Q: What does r2SCAN+rVV10 give for SiH (P-3m1)?
A: The splitting of the top two valence bands is 0.00 eV.

Task: estimate the DFT (r2SCAN) result for cubic Ba4CeZr3O12 (Im-3m).
Answer: splitting of the top two valence bands 0.00 eV

Q: What does DFT (r2SCAN) give for monoclinic MgV2Ir3Sb3 (Cc)?
A: The splitting of the top two valence bands is 0.06 eV.

Q: What does r2SCAN+rVV10 give for tetragonal RbPmTe4 (P4/nbm)?
A: The splitting of the top two valence bands is 0.72 eV.

Task: estimate the DFT (r2SCAN) result for triclinic Hg2Mo2O7 (P-1).
Answer: splitting of the top two valence bands 0.06 eV

Task: estimate the r2SCAN+rVV10 result for tetragonal Cs4InAsCl12 (P4/mmm).
Answer: splitting of the top two valence bands 0.08 eV

Q: What does DFT (r2SCAN) give for Sr2SiO4 (P21/m)?
A: The splitting of the top two valence bands is 0.00 eV.

Task: estimate the r2SCAN+rVV10 result for rhombohedral AgCN (R3m).
Answer: splitting of the top two valence bands 2.00 eV